Calculated properties

formula, symmetry, case, functional, remark, result
non-crystalline InGaZnO₄ formed by cooling at 3 kelvin per picosecond, -, "O atom (bonded to 1 In, 2 Ga and 1 Zn; to 1 In, 1 Ga and 1 Zn without the defect; 2.48 Å from the defect) at an O vacancy holding two H (charge 0; as two H on metals; the missing O was bonded to 3 Ga; nearest metals Ga at 1.6 Å, Ga at 2.1 Å, Ga at 2.8 Å, Ga at 2.9 Å and Zn at 3.3 Å)", HSE06 on r2SCAN geometries, such values missed their lab check; a learned potential made the glass; includes a lasting rearrangement of the glass, C_Q(¹⁷O) 3.88 MHz
amorphous phase of In-Ga-Zn-O with 5:1:3 cation stoichiometry, -, "O atom (bonded to 1 In and 2 Ga; 2.80 Å from the defect) at interstitial H (charge -1; as a hydroxyl; nearest metals Ga at 2.4 Å, Ga at 2.6 Å, Zn at 2.6 Å, In at 2.7 Å and In at 2.8 Å)", r²SCAN, "not checked against measurements; a learned potential made the glass; it may ionize in a larger cell; metals trap two of the electrons, and in HSE06 such forms are almost never as stable as charge +1; includes a lasting rearrangement of the glass; without the cell's charged background, about 0.2 eV higher per unit of positive charge; with the core hole its sign may differ", "O 1s binding energy shift in the initial-state approximation, relative to the O mean in the pristine film 0.07 eV; initial-state O 1s core-level binding energy shift relative to the same atom in the defect-free structure 0.03 eV"
gas-phase reaction YCp2(SiH3) → YCp2 + SiH3, -, -, PBE0-D3(BJ), -, "Y-L bond length in the reactant (L = leaving ligand, bound through Si) 2.911 angstrom; total Mayer-Wiberg bond order to the leaving ligand 0.72; relaxed stretching force constant of the bond being broken 81 N/m; net charge on the dissociating ligand in the undissociated reactant from Bader analysis -0.66 e; electronic dissociation energy to unrelaxed fragments 289 kJ/mol"
2H-molybdenum diselenide, P6₃/mmc, point defect Bᵢ, HSE06, a lower state may be missing; this method missed its lab check, (+/0) donor level above the valence band 0.42 eV; (+/0) donor level below the conduction band 0.99 eV; (0/−) acceptor level above the valence band 0.69 eV; (0/−) acceptor level below the conduction band 0.72 eV
Al(CH₃)₃ on Al/Sc-terminated Al₃Sc(111) at an initial Al adatom coverage of 16.4 × 10¹⁴ cm⁻², -, 1.16 nm² cell, rev-vdW-DF2, the surface itself rearranges; an adsorbed state may be short-lived, net atoms-in-molecules (AIM) charge of the adsorbate -0.26 e; Δφ on adsorption -0.11 eV; highest adsorbate normal-mode frequency (harmonic approximation) 3013 cm⁻¹
P21/c monoclinic phase of Hf₀.₅Zr₀.₅O₂ with Al dopants at 6.25% of cation sites and charge-neutralizing O vacancies at 1.56% of sites, -, "clamped to the polar phase's (001) plane at +2% biaxial strain, in its own lowest orientation, one quasi-random Hf15Zr15Al2O63 cell", HSE06 on r2SCAN+rVV10 geometries, not checked against measurements, "HOMO energy relative to the polar Pca2_1 film, anion-aligned 0.09 eV; conduction band minimum relative to that of the polar Pca21 film (aligned at the anions) 0.46 eV"
the gas-phase dissociative ionization e⁻ + AlCl3(thf) → AlCl2(thf)⁺ + Cl + 2 e⁻, -, thf: tetrahydrofuran, B2GP-PLYP-D3(BJ)//ωB97X-D3(BJ), not checked against measurements, reaction threshold energy from thermochemistry at 0 K 10.92 eV
diamond cubic silicon, Fd-3m, "point defect Cu_Si, charge +1, spin 1, about C3v symmetry, nucleus: Si with 4 Si at 2.35 to 2.39 Å, 3.87 Å from the atom with the most spin, mean of 3 alike", HSE06, the ground state is unsure; the isotropic part lacks core polarization, Fermi-contact hyperfine coupling a for silicon-29 -3.21 MHz; ²⁹Si dipolar hyperfine coupling T (A∥ = a_iso + 2T) -1.32 MHz
Al₃Zr₄, P6/mmm, "(10-11) top surface, current in that plane and perpendicular to [-12-10], single crystal with fully diffuse surfaces", r2SCAN + a Boltzmann size-effect model, not checked against measurements; its bulk resistivity comes from a calculation that missed its lab check, resistivity of a 5 nm wide square wire at 295 K 61.6 μΩ·cm; resistivity of a 10 nm wide square wire at 295 K 40.7 μΩ·cm; resistivity of a 20 nm wide square wire at 295 K 30.4 μΩ·cm
the aqueous equilibrium [CrOF4(H2O)] + HF ⇌ [CrF5(OH)] + H2O, -, -, r2SCAN-D4/SMD//B3LYP-D4 with no outer waters, "not checked against measurements, and ωB97M-V/SMD's mean absolute error on binding constants is 8.1 log units", common logarithm of the reaction equilibrium constant at 25 °C -28.8
clean Cu(111) vs. amorphous HfO₂ with 6.7 OH/nm², -, "initial uptake of methoxo(methyl)bis(methylcyclopentadienyl)hafnium after the inhibitor 3-hexyne (100 Pa; a full layer wherever it stays), precursor at 10 Pa", transition-state theory on r2SCAN+rVV10 (no better than guessing on published processes), "this method missed its lab check on sticking probabilities; first steps on ideal surfaces, not a film's selectivity; one patch of a glass that a learned potential made; this approach missed its lab check on selectivity; uptake on Cu(111) is rough; uptake on HfO2 may be too low", log10 of the ratio of the uptake rate on Cu(111) to that on HfO₂ at 250 °C -25.7; log10 of the ratio of the uptake rate on Cu(111) to that on HfO₂ at 350 °C -22.0
wurtzite GaN, P63mc, "Si on Ga's site next to interstitial N, charge 0, Cs symmetry, local vibrational mode: the 5th highest of 11", r²SCAN, may lie within the host's longitudinal optical band, mode frequency (harmonic) 769 cm⁻¹; harmonic frequency ω with nitrogen-15 substituted for the defect's nitrogen-14 atom 769 cm⁻¹; harmonic frequency with the defect's ²⁸Si replaced by ³⁰Si 767 cm⁻¹; ν̃_harm (¹⁴N → ¹⁵N at an N 1.79 Å from the defect Si) 764 cm⁻¹
amorphous GaZnO_x (Ga/Zn = 2/1), -, "Ga atom (bonded to 4 O; 3.40 Å from the defect) at interstitial H (charge +1; as a hydroxyl; nearest metals Ga at 2.4 Å, Zn at 2.5 Å, Zn at 2.5 Å, Ga at 2.7 Å and Ga at 2.8 Å)", r²SCAN, "not checked against measurements; a learned potential made the glass; without the cell's charged background, about 0.2 eV higher per unit of positive charge; with the core hole its sign may differ", "Ga 1s binding energy shift in the initial-state approximation, relative to the Ga mean in the pristine film 0.06 eV; initial-state Ga 1s core-level binding energy shift relative to the same atom in the defect-free structure 0.03 eV"
HfO2, P42/nmc, "As on O's site, with the pure elements as reservoirs", HSE06, an unsure finite-size correction; not checked against measurements, ΔH_f (E_F = E_VBM + E_g/2) 7.67 eV; most stable charge state with the Fermi level at midgap 7 e; formation energy at the VBM for charge state +7 -14.43 eV
wurtzite-structure AlN with 6.25% cation-site occupancy by hafnium and 2.08% charge-compensating metal-site vacancies, -, "(0001) film at +3% biaxial strain, one quasi-random Al44Hf3N48 cell", LDA, not checked against measurements, a 3.216 angstrom; c-axis lattice parameter 4.835 angstrom
gas-phase dissociation GaMe2(vinyl) → GaMe(vinyl) + CH3, -, -, r2SCAN-D4//ωB97X-D3(BJ), not checked against measurements, BDE at 0 K 3.01 eV
[CoCl₄(H₂O)₂]- (solvent: water), -, "octahedral, singlet", ωB97M-V/SMD//B3LYP-D4 with no outer waters, "a closed shell was kept, though an open one is lower; a structure keeps a stray imaginary mode", minimum cobalt–chlorine Wiberg bond index 0.44; WBI_max(Co–Cl) 0.55; Wiberg bond index for Co–O(aqua) 0.25
yttrium–cadmium neutral-atom pair in isolation, -, "lowest electronic state found, spin-unrestricted", scalar-relativistic r2SCAN, -, number of excess majority-spin electrons at a distance of 0.3 Å 1; number of excess majority-spin electrons at a distance of 0.35 Å 3; number of excess majority-spin electrons at a distance of 0.4 Å 3; number of excess majority-spin electrons at a distance of 0.45 Å 3; number of excess majority-spin electrons at a distance of 0.5 Å 3; number of excess majority-spin electrons at a distance of 0.6 Å 5
O dangling bond with a single Hf back neighbor near the interface of an amorphous HfO₂ film on monolayer WS₂, -, "1.4 Å into the amorphous HfO2 from interface 1, total charge 0, reaction: O-H + H′2 → O-H′ + HH′", RPBE, "one path at one site in one model; more than one step, with one saddle converged; not checked against measurements", "energy at the top of the reaction barrier, taking the isolated uncharged passivated site plus H₂ in vacuum as zero 2.03 eV"
Y-doped wurtzite GaN with Y on 16.7% of cation sites, -, "(0001) film at -2% biaxial strain, one quasi-random Ga40Y8N48 cell", r²SCAN, not checked against measurements, "ε_11^S (static, ⊥ c) 10.34; static dielectric constant parallel to c at constant strain, ε_∥^S 12.03"
the gas-phase dissociation IrH(CO)3 → Ir(CO)3 + H, -, -, B2GP-PLYP-D3(BJ)//ωB97X-D3(BJ), not checked against measurements, BDE at 0 K 3.30 eV
amorphous In-Ga-Zn oxide (In:Ga:Zn = 3:2:1), -, "In atom (bonded to 5 O; 2.54 Å from the defect) at interstitial H (charge -1; as a hydroxyl; nearest metals Zn at 2.3 Å, In at 2.5 Å, Ga at 2.6 Å, In at 2.8 Å and In at 3.4 Å)", r²SCAN, "not checked against measurements; a learned potential made the glass; it may ionize in a larger cell; metals trap two of the electrons, and in HSE06 such forms are almost never as stable as charge +1; without the cell's charged background, about 0.2 eV higher per unit of positive charge; with the core hole its sign may differ", "In 1s binding energy shift in the initial-state approximation, relative to the In mean in the pristine film 0.45 eV; initial-state In 1s core-level binding energy shift relative to the same atom in the defect-free structure -0.05 eV"
"HfI₄ on unpassivated CoSi₂(111), Si-Co-Si trilayer-terminated", -, "coverage 0.91 per nm², reacted: split into HfI3 (on Co and Si) and I (on Co and Si), 1 Hf-I bond opened", rev-vdW-DF2, not checked against measurements; other products may be lower, "reactive chemisorption energy, gas-phase reference (negative = exothermic) -2.43 eV"
"process e⁻ + HONO → NO⁻ + OH (DEA, gas phase)", -, parent molecule: nitrous acid, B2GP-PLYP-D3(BJ)//ωB97X-D3(BJ), not checked against measurements, reaction threshold energy from thermochemistry at 0 K 1.86 eV